Within HSE06-D3(BJ)//r2SCAN+rVV10, the reaction O-H* + NbF5 → O-NbF4* + HF (first ligand exchange) on hydroxylated α-Al2O3(0001), with 15.3 bridging OH per nm² (1.37 nm² cell) is found to have a lowest unoccupied energy level of the product slab with respect to vacuum, without any gaseous by-product of -2.31 eV. Within HSE06-D3(BJ)//r2SCAN+rVV10, the reaction O-AlH2(NEtMe2)* + NH3 → O-AlH(NH2)(NEtMe2)* + H2 (co-reactant's ligand exchange; following O-H* + AlH3(NEtMe2) → O-AlH2(NEtMe2)* + H2; the grafted Al is bonded to one O of the surface) on α-cristobalite SiO2(101) with 4.9 single silanols per nm² (1.63 nm² cell) is found to have a lowest unoccupied energy level of the product slab with respect to vacuum, without any gaseous by-product of -0.65 eV. Within HSE06-D3(BJ)//r2SCAN+rVV10, the reaction CH4(g) + H* → CH3* + H2(g) (exchange with a surface group; the two bonds swap partners) at a surface Si atom on 4H-SiC(11-20):H surface (1.07 nm² cell) (remark: its k-points omit Γ, so the gap may be too wide) is found to have a lowest unoccupied energy level of the product slab with respect to vacuum, without any gaseous by-product of -1.36 eV. The reaction N-H* + P(NMe2)3 → N-P(NMe2)2* + HNMe2 (first ligand exchange) on β-Si3N4(0001) with 6.0 NH2 and 6.0 NH per nm² (1.50 nm² cell) was studied in HSE06-D3(BJ)//r2SCAN+rVV10, where its lowest unoccupied energy level of the product slab with respect to vacuum, without any gaseous by-product equals -0.81 eV. Within HSE06-D3(BJ)//r2SCAN+rVV10, the reaction O-H* + Si2Cl6 → O-Si(SiCl3)Cl2* + HCl (first ligand exchange; SiCl3 = trichlorosilyl) on Si(100)-(2×1), with one OH and one H on each dimer, and every OH on the same side of the row (1.18 nm² cell) (remark: its k-points omit Γ, so the gap may be too wide) is found to have a lowest unoccupied energy level of the product slab with respect to vacuum, without any gaseous by-product of -3.49 eV. Within HSE06-D3(BJ)//r2SCAN+rVV10, the reaction O-H* + Zr(MeCp)2Me(OMe) → O-Zr(MeCp)2Me* + MeOH (first ligand exchange) on monoclinic ZrO2(-111) hydroxylated to 4.5 bridging OH/nm² (1.33 nm² cell) is found to have a lowest unoccupied energy level of the product slab with respect to vacuum, without any gaseous by-product of -1.48 eV.